Simulation summary

compound  case  functional  remark  result
free-standing HfO2 slab (parent phase: monoclinic P21/c, orientation: (100), cation layers: 6)  top and bottom surfaces each with 1 × (3 O exchanged for 2 N) per 27 Å² cell  r²SCAN+rVV10  not checked against measurements  mean cation Bader charge in cation layer 1 (counted from the face with the higher vacuum level) 2.39 e; mean cation Bader charge in cation layer 2 (counted from the face with the higher vacuum level) 2.57 e; mean cation Bader charge in cation layer 3 (counted from the face with the higher vacuum level) 2.65 e; mean cation Bader charge in cation layer 4 (counted from the face with the higher vacuum level) 2.65 e; mean cation Bader charge in cation layer 5 (counted from the face with the higher vacuum level) 2.57 e; mean cation Bader charge in cation layer 6 (counted from the face with the higher vacuum level) 2.37 e
a free-standing (001) film of 5 cation layers cut from polar orthorhombic (Pca21) Hf0.5Zr0.5O2  polar axis c, Hf and Zr in alternate planes, bare, faces named by its polarization as cut  r²SCAN+rVV10  not checked against measurements; the film left that phase as it relaxed, and what it became depends on the search  mean cation Bader charge in cation layer 1 (counted from the polarization's positive face) 2.60 e; mean cation Bader charge in cation layer 2 (counted from the polarization's positive face) 2.66 e; mean cation Bader charge in cation layer 3 (counted from the polarization's positive face) 2.66 e; mean cation Bader charge in cation layer 4 (counted from the polarization's positive face) 2.64 e; mean cation Bader charge in cation layer 5 (counted from the polarization's positive face) 2.59 e
free-standing (001) slab of polar orthorhombic (Pca21) ZrO2 with 4 cation layers  c as the polar axis, unpassivated, surface polarity assigned as cleaved  r²SCAN+rVV10  not checked against measurements; the film left that phase as it relaxed, and what it became depends on the search  mean cation Bader charge in cation layer 1 (counted from the polarization's positive face) 2.60 e; mean cation Bader charge in cation layer 2 (counted from the polarization's positive face) 2.66 e; mean cation Bader charge in cation layer 3 (counted from the polarization's positive face) 2.66 e; mean cation Bader charge in cation layer 4 (counted from the polarization's positive face) 2.60 e